Calculated properties

According to r2SCAN, La2PtAl (space group No. 38) has a resistivity times mean free path along worst axis of 23.6 ×10⁻¹⁶ Ω m² and a spin polarisation of current of -7 %. At the r2SCAN level, MnPt5As (space group No. 123) shows an interband ε2 (0.5 eV) of 31, an interband ε2 (0.75 eV) of 33, an interband ε2 (1 eV) of 29, an interband ε2 (1.25 eV) of 31, an interband ε2 (1.5 eV) of 40 and an interband ε2 (2 eV) of 32. At the r2SCAN level, FePd4Au5 (space group C2/m) shows a magnetisation of 0.29 T and a spin polarisation at Fermi level of -42 %. According to r2SCAN, tetragonal CrB (space group No. 141) has a resistivity times mean free path along worst axis of 14.2 ×10⁻¹⁶ Ω m². At the r2SCAN level, Zr2Pt2InBi (space group No. 122) shows an elastic constant (C11) of 204 GPa, an elastic constant (C12) of 99.0 GPa, an elastic constant (C13) of 97.2 GPa, an elastic constant (C33) of 200 GPa, an elastic constant (C44) of 63.8 GPa and an elastic constant (C66) of 63.6 GPa. At the r2SCAN level, V12Co3Ni (space group No. 47) shows a field gradient Vzz (Ni) of 0.19 ×10²¹ V/m², a field gradient's asymmetry (Ni) of 0.03, a quadrupole coupling size (Ni) of 0.732 MHz and a highest NQR line (Ni) of 0.366 MHz. At the r2SCAN level, double perovskite LiLa2SbO6 shows an elastic constant (C46) of 4.0 GPa. According to r2SCAN, Ba2SrPd2 (space group No. 71) has a permittivity at 633 nm (ε1) of -0.33 and a permittivity at 633 nm (ε2) of 10. At the r2SCAN level, Hf5TaN6 (space group No. 12) shows an elastic constant (C11) of 488 GPa, an elastic constant (C12) of 174 GPa, an elastic constant (C13) of 216 GPa, an elastic constant (C22) of 479 GPa, an elastic constant (C23) of 212 GPa and an elastic constant (C33) of 448 GPa. According to r2SCAN, Pd3Te (space group I-4) has a shear modulus of 11.5 GPa, a Young's modulus of 33.7 GPa, a Poisson ratio of 0.46, a density of 10.7 g/cm³, a hydrostatic bulk modulus of 135 GPa and a universal anisotropy index of 1.1. At the r2SCAN shifted to the HSE06 gap level, AgBiF4 (space group No. 109) shows an onset of direct absorption at 1 per μm of 4.93 eV, a calculated onset above band gap of 0.15 eV, an onset of direct absorption at 10 per μm of 5.44 eV, a direct absorption at 589 nm of 0.00 per μm and an efficiency of an ideal solar cell 0.5 μm thick by direct absorption of 0.0 %. At the r2SCAN level, La2SeF4 (space group R-3m) shows an energy above hull of 0.0 meV/atom, a cohesive energy of 6.01 eV/atom and a density of 6.10 g/cm³. According to HSE06, C24H32Lu2O22 (space group No. 2) has a calculated band gap of 4.2 eV. According to r2SCAN+U, BiNiF6 (space group No. 149) has a site moments (Bi) of -0.11 μB, a site moments (Ni) of 1.65 μB and a site moments (F) of -0.07 μB. According to r2SCAN+rVV10, RbAuSeS2 (space group No. 15) has a mean Bader basin volume (Rb) of 27.3 Å³, a mean Bader basin volume (Au) of 29.1 Å³, a mean Bader basin volume (Se) of 29.4 Å³ and a mean Bader basin volume (S) of 25.8 Å³. At the r2SCAN level, SrRhPb (space group No. 12) shows a colour CIELAB (L*) of 78, a colour CIELAB (a*) of 1, a colour CIELAB (b*) of 9 and a colour CIELAB (C*) of 9. At the HSE06 level, MnH2Se2O8 (space group No. 14) shows a calculated band gap of 3.9 eV. According to HSE06, Zr2Se3S (space group Pmn21) has a calculated least direct gap of 1.23 eV, a calculated band gap with spin-orbit coupling of 1.05 eV and a calculated least direct gap with spin-orbit coupling of 1.11 eV. According to r2SCAN, La2RuRh3P4 (space group No. 115) has a reflectance (450 nm) of 42 %, a reflectance (550 nm) of 46 %, a reflectance (633 nm) of 46 % and a reflectance (650 nm) of 45 %. At the r2SCAN+rVV10 level, C15H12MoN2O6 (space group No. 2) shows an electrons per atom (filled shells, C 2p) of 2.7, a band centre from the valence band top (filled shells, C 2p) of -5.44 eV, an electrons per atom (filled shells, O 2p) of 4.5 and a band centre from the valence band top (filled shells, O 2p) of -4.85 eV. At the r2SCAN level, ZrPdIn (space group No. 189) shows a mean interband ε2 from 800 to 2500 nm of 29. According to r2SCAN, Sn-119 Moessbauer spectrometry of Ir2CuSn4 (space group No. 166) has a mean isomer shift against CaSnO3 or SnO2 of 1.78 mm/s. At the r2SCAN level, TaVW (space group Imma) shows a colour CIELAB (L*) of 82, a colour CIELAB (a*) of 0.00, a colour CIELAB (b*) of -1 and a colour CIELAB (C*) of 1. At the r2SCAN level, K3Li2CuF9 (space group P-3m1) shows a site moments (Cu) of 1.04 μB.